compound  case  method  result
rhombohedral perovskite LaCuO₃  gap: HSE06, wavelength: 400, period: 110, width: 33, height: 164  r²SCAN+U with the gap of HSE06, with independent particles  thin-film refractive index (n) at λ = 400 nm 2.31; film k at 400 nm 2.65
π-ytterbium borate(30-1) surface  -  r²SCAN  γ_surf 0.99 J m-2